LiSr2AgO4 (P4/mmm), +1.5% uniaxial strain along [001] by HSE06 hybrid DFT -> frequency of the lowest Γ-point optical mode (negative values denote imaginary frequencies) 89.01 cm^-1
CsK₂Br₃ (Immm), at a pressure of 2 GPa by revM06 -> calculated bandgap energy 7.0 eV
LaZn₂Sb (P4/mmm) by DFT (PBEsol) -> E_f -0.4 eV/atom
CaIn₂Se₄ (I422) by r2SCAN+D3(BJ) -> calculated Eg^dir 2.241 eV
SnPb₃F₄Br₄ (Cm) by HSE06 hybrid DFT (remark: doubtful: it includes the strain energy of another functional's geometry) -> excess enthalpy over a mechanical mixture of P21/m SnFBr and P21/m PbFBr -0.941 meV per atom
Sc₂TiGeN (P4/mmm), in the unit cell of Sc₂TiSnN by r2SCAN meta-GGA -> mean nearest-neighbour distance 2.331 angstrom, average nearest-neighbor distance at the 12-coordinate Ge site 3.092 angstrom
KLiO (P4/nmm) by DFT-LDA -> average electron effective mass 0.50 m₀
Na2LiTaS4 (P-42m) by DFT-LDA -> elastic stiffness coefficient c33 28.82 GPa, elastic stiffness coefficient c44 1.71 GPa, Poisson's ratio (Hill) 0.324, polycrystalline longitudinal elastic wave velocity vl 2.733 km/s, polycrystalline shear wave velocity 1.394 km/s, ΘD (elastic) 144.5 K
hexagonal perovskite Ba₅Ta₄O₁₅, under biaxial strain of +3% in the (0001) plane by WC -> calculated bandgap energy 2.9 eV; vs measured: unstrained Ba5Ta4O15 (layered perovskite type, P-3m1): band gap = 3.9 eV (powder)
GeH₃Cl (Cmc2₁), at a pressure of 6 GPa by HSE06+D3 -> unit-cell edge length a 6.350 angstrom, unit-cell parameter b 5.026 angstrom, c-axis length 7.607 angstrom, crystal density 3.040 g/cm^3, mean nearest-neighbour distance 1.643 angstrom, shortest center-to-vertex distance in the H coordination polyhedron 1.500 angstrom
LaNi₄Sn (Cmmm) by r2SCAN meta-GGA -> cell volume per atom 16 Å3/atom
LaP₂O₄I (P4/mmm) by mBEEF (remark: doubtful: it relaxed to a cell whose proportions differ from the given one's by over 8%) -> density of states within about 0.2 eV of the Fermi energy 0.370 states/eV per atom
ordered Cd₀.₆Zn₀.₄S (I4̄m2) by r2SCAN meta-GGA -> crystal density 4.554 g/cm^3, mean nearest-neighbour distance 2.428 angstrom, unit-cell edge length a 3.992 angstrom, c-axis length 28.76 angstrom, average nearest-neighbor distance at the 4-coordinate Zn site 2.361 angstrom
ZnZr₃ (Pmmn), in the unit cell of MgZr₃ by r2SCAN meta-GGA -> resistivity ρ at 300 K 166 micro-ohm cm
LuGa₂AlO₆ (R3̄) by r2SCAN meta-GGA (remark: doubtful) -> directionally averaged hole effective mass (harmonic mean) 2.252 m₀
Mg3Pb2HgS6 (P3m1) by DFT (PBEsol) -> E_f -0.8 eV/atom
Ag2ScSn (P4/mmm) by SOGGA -> B0 97 GPa
InGa₂AlSb₄ (I4̄) by PET-OMat-S (machine-learned potential) -> Hill shear modulus 25.20 GPa, Young's modulus E in the Hill approximation 63.55 GPa, elastic stiffness coefficient c11 67.64 GPa, elastic stiffness coefficient c12 32.82 GPa, elastic stiffness coefficient c13 32.82 GPa, elastic stiffness coefficient c33 66.69 GPa
AgMn₂InTe₄ (I4̄2m), under biaxial strain of -0.75% in the (001) plane by DFT-LDA -> net magnetic moment μ 0.0 μ_B/atom
Rb₂Li₂PtO₄ (C2/m) by DFT (PBEsol) (remark: doubtful) -> directionally averaged hole effective mass (harmonic mean) 2.592 m₀
AgAuCuSbTe₄ (P222) by PET-MAD-S 1.6 (machine-learned potential) (remark: without LO-TO splitting) -> highest phonon wavenumber at q = 0 (without LO–TO splitting) 158 cm^-1
SnPbGeCSi₈ (P1) by r2SCAN meta-GGA -> density of states within about 0.4 eV of the Fermi energy 0.092 states/eV per atom, max. Γ phonon freq. (computed cell) 688.8 cm^-1, excess enthalpy over a mechanical mixture of P1 SnPbGe₂Si₈ and P1 SnPbC₂Si₈ 20.65 meV per atom
ordered W₀.₅Mo₀.₅S₂ (Cm) by r2SCAN+D3(BJ) -> unit-cell edge length a 12.47 angstrom, unit-cell parameter b 3.171 angstrom, c-axis length 5.493 angstrom, crystal density 6.305 g/cm^3, mean nearest-neighbour distance 2.399 angstrom, average distance from S to its 3 nearest neighbors 2.402 angstrom
CsLiI2 (P4/nmm), +3% uniaxial strain along [001] by DFT (PBEsol) (remark: without LO-TO splitting) -> highest phonon wavenumber at q = 0 (without LO–TO splitting) 313 cm^-1